| crystal | method | result |
|---|---|---|
| Σ9(221) grain boundary in Cu with S at interstitial site 1 | PET-MAD (a learned potential) | segregation energy normalized by the number of defects -0.0872 eV; excess volume 0.979 Å |
| (112̄1) ruthenium grain boundary decorated with S interstitials in voids 1 and 2 and S substitutions on both the dilated and compressed lattice sites | r²SCAN | segregation energy normalized by the number of defects -1.97 eV; γ_GB -4.98 J m-2; excess volume 2.70 Å |
| Σ7(123) grain boundary in Mo with C at interstitial sites 1 and 3 | PET-MAD (a learned potential) | segregation energy normalized by the number of defects -1.40 eV; γ_GB -0.675 J m-2; excess volume 0.486 Å |
| Σ7 (123) CSL boundary in molybdenum with solute S in interstitial void 1 | PET-MAD (a learned potential) | segregation energy normalized by the number of defects -2.56 eV; γ_GB -0.467 J m-2; excess volume 0.701 Å |